Computed values

DFT-r2SCAN gives an O atom (bonded to 1 In and 2 Ga; 2.21 Å from the defect) (the higher in coupling of 2 such) at an O vacancy (charge +2; the missing O was bonded to 3 Ga; nearest metals Ga at 1.8 Å, Ga at 1.9 Å, Ga at 3.3 Å, Ga at 3.5 Å and Ga at 3.6 Å) in amorphous indium gallium oxide with an atomic In:Ga ratio of 1:5 (remark: such values missed their lab check; a learned potential made the glass; includes a lasting rearrangement of the glass) a nuclear quadrupole coupling constant C_Q of ¹⁷O of 5.69 MHz and an EFG asymmetry parameter η of 0.64.
HSE06 on r2SCAN geometries predicts that an O atom (bonded to 2 Ga and 1 Zn at 1.83 to 1.94 Å) (the lower in coupling of 2 such) in amorphous gallium zinc oxide with an atomic Ga:Zn ratio of 2:1 (quenched sample no. 3, free of defects) (remark: such values missed their lab check; a learned potential made the glass) has a nuclear quadrupole coupling constant C_Q of ¹⁷O of 5.43 MHz.
DFT-r2SCAN gives an O atom (bonded to 2 In and 1 Ga; 3.30 Å from the defect) at interstitial H (charge -1; as H on metal; nearest metals Ga at 1.6 Å, Ga at 2.9 Å, In at 3.0 Å, Zn at 3.5 Å and Ga at 3.5 Å) in amorphous 3:2:1 indium-gallium-zinc oxide (remark: such values missed their lab check; a learned potential made the glass; usually not the lowest form at this charge) a nuclear quadrupole coupling constant C_Q of ¹⁷O of 5.96 MHz and an EFG asymmetry parameter η of 0.42.
HSE06 on r2SCAN geometries gives an O atom (bonded to 3 In; 3.01 Å from the defect) at an O vacancy with one H 2.6 Å away (charge -1; as H on metal; the missing O was bonded to 3 In and 1 Ga; the metals nearest to the vacant site are In at 1.7 Å, Ga at 2.2 Å, In at 2.2 Å, Ga at 2.5 Å and Ga at 3.5 Å) in amorphous In-Ga oxide (In:Ga = 2:1) (remark: such values missed their lab check; a learned potential made the glass; metals trap two of the electrons, and in HSE06 such forms are almost never as stable as charge +1) a nuclear quadrupole coupling constant C_Q of ¹⁷O of 3.68 MHz.